Simulation summary

MACE-MPA-0 (machine-learned potential) run on Ti4CoPd in P4/mmm, tetragonal finished: elastic stiffness c44 = 67.44 GPa, ν (Hill average) = 0.367, aggregate compressional wave velocity V_P = 5.824 km/s, shear sound speed (polycrystalline) = 2.669 km/s, θ_D^el = 361.2 K
PBEsol run on CuAlSnTe4 in I-4, tetragonal finished: elastic stiffness c44 = 22.27 GPa, ν (Hill average) = 0.256, aggregate compressional wave velocity V_P = 3.130 km/s, shear sound speed (polycrystalline) = 1.792 km/s, θ_D^el = 190.2 K
vdW-DF2 run on YIn2Al in P4/mmm finished: elastic stiffness c44 = 20.84 GPa, ν (Hill average) = 0.298, aggregate compressional wave velocity V_P = 3.557 km/s, shear sound speed (polycrystalline) = 1.908 km/s, θ_D^el = 215.5 K
PET-OMat-S (machine-learned potential) run on LuPd2Ag in P4/mmm, tetragonal finished: elastic stiffness c44 = 60.66 GPa, ν (Hill average) = 0.318, aggregate compressional wave velocity V_P = 3.939 km/s, shear sound speed (polycrystalline) = 2.034 km/s, θ_D^el = 260.8 K
PET-OMAD-S (machine-learned potential) run on Pd2Au2Al in I4/mmm, tetragonal finished: elastic stiffness c44 = 63.29 GPa, ν (Hill average) = 0.390, aggregate compressional wave velocity V_P = 3.977 km/s, shear sound speed (polycrystalline) = 1.690 km/s, θ_D^el = 229.4 K
PET-MAD-S 1.6 (machine-learned potential) run on Mg4ScAg in P4/mmm finished: elastic stiffness c44 = 52.94 GPa, ν (Hill average) = 0.286, aggregate compressional wave velocity V_P = 4.972 km/s, shear sound speed (polycrystalline) = 2.723 km/s, θ_D^el = 326.3 K
PBEsol run on Rb3TaSeTe3 in R3m, rhombohedral finished: elastic stiffness c44 = 5.30 GPa
PET-OMat-S (machine-learned potential) run on TiTa2W3 in P-3m1, trigonal finished: elastic stiffness c44 = 59.42 GPa, ν (Hill average) = 0.379, aggregate compressional wave velocity V_P = 4.316 km/s, shear sound speed (polycrystalline) = 1.903 km/s, θ_D^el = 249.8 K